Simulation summary

According to LDA, In2Ga2P2BiSb (P3m1) (m/n superlattice, m = 2, n = 2) has a cell volume per atom of 26.9 Å3/atom.